{"formula": "PdCuZn4", "sg": "C2/m", "xc": "DFT (r2SCAN)", "d_NN(Cu–Zn) [Å]": 2.58, "d_NN(Pd–Zn) [Å]": 2.62}
{"formula": "NiCu2", "sg": "C2/m", "xc": "DFT (r2SCAN)", "shortest Ni–Ni bond length [Å]": 2.43, "shortest Cu–Cu bond length [Å]": 2.47}
{"formula": "RbCuMnS2", "sg": "I-4m2", "xc": "DFT (r2SCAN)", "d_NN(Cu–S) [Å]": 2.40, "d_NN(Mn–S) [Å]": 2.40, "d_NN(Rb–S) [Å]": 3.48}
{"formula": "Ce3Ti2N6", "sg": "I4/mmm", "xc": "DFT (r2SCAN)", "d_NN(Ti–N) [Å]": 1.91, "d_NN(Ce–N) [Å]": 2.37}
{"formula": "Rb2Ag2BaI6", "sg": "C2/m", "xc": "r²SCAN+rVV10", "d_NN(Ag–I) [Å]": 2.72, "d_NN(Ba–I) [Å]": 3.39, "d_NN(Rb–I) [Å]": 3.61}
{"formula": "Y6Pd5Ga", "sg": "Cmmm", "xc": "DFT (r2SCAN)", "d_NN(Y–Pd) [Å]": 2.95, "d_NN(Y–Ga) [Å]": 3.06}
{"formula": "In3Se2S2", "sg": "C2/m", "xc": "DFT (r2SCAN)", "d_NN(In–S) [Å]": 2.66, "d_NN(In–Se) [Å]": 2.70}
{"formula": "Sc2SbSe", "sg": "Pnma", "xc": "DFT (r2SCAN)", "d_NN(Sc–Se) [Å]": 2.62, "d_NN(Sc–Sb) [Å]": 2.97}
{"formula": "Au5Al", "sg": "C2/m", "xc": "DFT (r2SCAN)", "d_NN(Au–Al) [Å]": 2.61, "shortest Au–Au bond length [Å]": 2.82}
{"formula": "Ru4Al3P", "sg": "Pmmm", "xc": "DFT (r2SCAN)", "d_NN(Ru–P) [Å]": 2.41, "d_NN(Ru–Al) [Å]": 2.51}
{"formula": "Cs5IrO6", "sg": "C2/m", "xc": "DFT (r2SCAN)", "d_NN(Ir–O) [Å]": 1.91, "d_NN(Cs–O) [Å]": 2.83}
{"formula": "Sc5Si2Bi", "sg": "I4/mcm", "xc": "DFT (r2SCAN)", "d_NN(Sc–Si) [Å]": 2.74, "d_NN(Sc–Bi) [Å]": 3.08}